Simulation summary

We ran DFT (LDA) on a (110) slab of tetragonal Ba3Mg2Zn (space group P4/mmm, No. 123) (thickness t = 11.6 Å) (remark: doubtful: it includes the strain energy of another functional's geometry) and found that its surface energy γ is 0.7 J/m2. When a (11-20) slab of rhombohedral TiMoC (space group R3m, No. 160) (thickness t = 7.5 Å) is calculated with r2SCAN+SOC, the surface energy γ is 3.2 J/m2. We ran vdW-DF-cx on a (100) slab of orthorhombic Hg3STe2 (space group Imm2, No. 44) (thickness t = 11.2 Å) (remark: doubtful: it includes the strain energy of another functional's geometry) and found that its surface energy γ is 0.3 J/m2. When a (100) slab of orthorhombic InAlPAs (space group Pmm2, No. 25) (thickness t = 10.2 Å) is calculated with PET-OMat-S (machine-learned potential), the surface energy γ is 0.6 J/m2. When a (010) slab of orthorhombic CsK2CdF5 (space group Immm, No. 71) (thickness t = 9.6 Å) is calculated with r2SCAN+SOC (remark: doubtful: it includes the strain energy of another functional's geometry), the surface energy γ is 0.5 J/m2. When a (100) slab of monoclinic In3Al2P5 (space group C2, No. 5) (thickness t = 18.1 Å) is calculated with MS0 (remark: doubtful: it includes the strain energy of another functional's geometry), the surface energy γ is 1.6 J/m2. When a (001) slab of tetragonal Zr4Al (space group I4/m, No. 87) (thickness t = 6.4 Å) is calculated with hybrid DFT (HSE06) (remark: doubtful: it includes the strain energy of another functional's geometry), the surface energy γ is 1.6 J/m2. When a (11-20) slab of trigonal YCuS2 (space group P3m1, No. 156) (thickness t = 7.7 Å) is calculated with MS1 (remark: doubtful: it includes the strain energy of another functional's geometry), the surface energy γ is 0.6 J/m2. When a (100) slab of tetragonal Mn2CrGeN (space group I4/mcm, No. 140) (thickness t = 7.8 Å) is calculated with hybrid DFT (HSE06) (remark: doubtful: it includes the strain energy of another functional's geometry), the surface energy γ is 0.7 J/m2. We ran hybrid DFT (HSE06) on a (100) slab of monoclinic TaNb6Mo2 (space group C2/m, No. 12) (thickness t = 14.6 Å) (remark: doubtful: it includes the strain energy of another functional's geometry) and found that its surface energy γ is 3.0 J/m2. When a (11-20) slab of trigonal Zr2Pd3NiAl2 (space group P3m1, No. 156) (thickness t = 8.4 Å) is calculated with MACE-MPA-0 (machine-learned potential), the surface energy γ is 1.6 J/m2. When a (010) slab of monoclinic Ba4Bi2S (space group C2/m, No. 12) (thickness t = 9.6 Å) is calculated with hybrid DFT (HSE06), the surface energy γ is 0.5 J/m2. We ran SG4 on a (110) slab of tetragonal MoCu4 (space group I4/mmm, No. 139) (thickness t = 3.6 Å) (remark: doubtful: it includes the strain energy of another functional's geometry) and found that its surface energy γ is 2.0 J/m2. When a (110) slab of tetragonal Ir2InGa (space group P4/mmm, No. 123) (thickness t = 12.6 Å) is calculated with OFR2 (remark: doubtful: it includes the strain energy of another functional's geometry), the surface energy γ is 1.7 J/m2. When a (100) slab of triclinic CdHg2SeO6 (space group P-1, No. 2) (thickness t = 11.9 Å) is calculated with mBEEF (remark: doubtful: it includes the strain energy of another functional's geometry), the surface energy γ is 0.7 J/m2. When a (100) slab of tetragonal NbNi2Al5 (space group I4/mmm, No. 139) (thickness t = 9.8 Å) is calculated with HISS (remark: doubtful: it includes the strain energy of another functional's geometry), the surface energy γ is 1.9 J/m2. When a (100) slab of orthorhombic BaZnOS (space group Pca21, No. 29) (thickness t = 6.2 Å) is calculated with DFT (r2SCAN), the surface energy γ is 0.4 J/m2. When a (100) slab of orthorhombic BaRu2O6 (space group Pbam, No. 55) (thickness t = 9.0 Å) is calculated with hybrid DFT (HSE06) (remark: doubtful: it includes the strain energy of another functional's geometry), the surface energy γ is 0.6 J/m2. We ran PET-OMat-S (machine-learned potential) on the (110) surface of MgCu2In (space group Fm-3m) (4.4 Å film) and found that its surface energy γ is 0.8 J/m2. We ran DFT (r2SCAN) on a (010) slab of orthorhombic HfZr2Rh2NiAl3 (space group Amm2, No. 38) (thickness t = 6.1 Å) and found that its surface energy γ is 2.1 J/m2. When a (10-10) slab of rhombohedral Pd5Ni (space group R32, No. 155) (thickness t = 4.0 Å) is calculated with DFT (r2SCAN), the surface energy γ is 1.7 J/m2. We ran OFR2 on a (100) slab of monoclinic La2Cu2O5 (space group C2/m, No. 12) (thickness t = 18.3 Å) (remark: doubtful: it includes the strain energy of another functional's geometry) and found that its surface energy γ is 0.6 J/m2. We ran r2SCAN+SOC on a (100) slab of tetragonal Ti6MoCu (space group I4/mmm, No. 139) (thickness t = 10.7 Å) (remark: doubtful: it includes the strain energy of another functional's geometry) and found that its surface energy γ is 1.9 J/m2. When a (010) slab of monoclinic Sr2N2F (space group C2/c, No. 15) (thickness t = 6.3 Å) is calculated with DFT (r2SCAN), the surface energy γ is 0.8 J/m2.